Calculated properties

Compound  Case  Functional  Remark  Reorganization energy in charge state +2, from the optimized geometry of charge state +1 [eV]  Reorganization energy in charge state +1, from the optimized geometry of charge state +2 [eV]
baddeleyite-type hafnium oxide  Agᵢ defect, net spin 1 μB at charge +2 and 0 μB at charge +1  DD-r2SCAN  such values missed their lab check  1.46  1.53